Simulation summary

1. MFM capacitor at V = 0 (film: Pca21 ZrO2 (001), both electrodes: TiN (111) with Ti termination), 8 cation planes thick, rock-salt TiN strained to fit the film, abrupt single-domain model, polarization counted from cubic fluorite, with 1/2 H added for each outermost cation at its top interface, polarized away from the top interface, planes counted from the interface that the polarization points away from: r2SCAN+rVV10 (remark: not checked against measurements) average Bader charge of the cations in cation plane 1 2.33 e, average Bader charge of the cations in cation plane 2 2.67 e, average Bader charge of the cations in cation plane 3 2.68 e, average Bader charge of the cations in cation plane 4 2.68 e, average Bader charge of the cations in cation plane 5 2.68 e, average Bader charge of the cations in cation plane 6 2.67 e